Simulation summary

Compound	Space group	System	Functional	Remark	CBM effective mass [mₑ]
zhangpeishanite (BaFCl)	-	pressurized to 2 GPa	r2SCAN	-	0.54
Ge4SSe2Te	Pm	-	GLLB-SC	-	0.25
BiBr3	P6322	-3% biaxial strain in the (0001) plane	GLLB-SC	doubtful: the result may have an error that comes from the set-up or the analysis	0.64
Li8PbO6	R-3	+1.6% uniaxial strain along [0001]	WC	-	0.61
rock-salt lithium chloride	-	biaxially strained by +2.4% in the (110) plane	rSCAN	-	0.47
CaMnS2	No. 141	-	r2SCAN	-	0.58
BScN2	No. 115	-	PBEsol	-	0.66
Cs2O (cesium oxide)	No. 166	[0001], [1-100] shear strain component = +3%	revPBE+D3(BJ)	doubtful: it relaxed to a cell whose proportions differ from the given one's by over 8%	0.37
TaVMoO8	No. 8	pressurized to 10 GPa	TASK	-	1.11
Sc2GaAlSe6	R3	-	PBE	-	0.59
alpha-sodium azide	-	pressurized to 1.5 GPa	GLLB-SC	-	1.22
Y2TaAsO8	Cm	-	PBE	-	1.46